Calculated properties

## wurtzite indium antimonide, (11-20) surface plane, slab thickness = 9.2 Å
WC results
ionization energy: 4.70 eV
measured: InSb (F-43m): ionisation energy = 4.77 eV

## alpha-MoSi2 (I4/mmm), (001) surface, 7.9 Å film
DFT (PBE) results
work function: 4.47 eV
measured: MoSi2 (I4/mmm): work function = 4.73 eV

## zinc-blende aluminum phosphide
revPBE+D3(BJ) results
remark: doubtful: it includes the strain energy of another functional's geometry
formation energy: -0.52 eV per atom
measured: formation enthalpy = -39.8 kcal/mol, or -0.863 eV/atom (298 K)

## ordered AlP0.5As0.5 (P-4m2, No. 115), substitutional selenium impurity at the arsenic site (SeAs), sublattice concentration 1/8
rev-vdW-DF2 results
substitution energy: 0.40 eV

## titanium monosilicide (Cmmm, No. 65), neutral titanium vacancy defect (VTi), silicon-rich, 32 atoms/cell
DFT (PBE) results
formation energy: 0.57 eV

## BaSrF2I2 (P21/m, No. 11), (010) surface plane, slab thickness = 6.8 Å
DFT (PBE) results
remark: doubtful: it includes the strain energy of another functional's geometry
surface energy: 0.30 J/m²

## vanadium diselenide (P-3m1, No. 164), isolated sheet, 1-layer slab
vdW-DF-cx results
remark: not the ground state
magnetic moment: 0.13 μB per atom

## TiSnSiO6 (P1, No. 1)
r2SCAN meta-GGA results
volume: 14.6 Å³ per atom